At the r2SCAN+rVV10 level, interstitial Ti in rhombohedral Sb2Te3 (R-3m) (remark: this charge state isn't settled) shows a shortest Ti–Te separation, defect charge +2 of 2.83 Å and a shortest Ti–Te separation, defect charge +1 of 2.74 Å.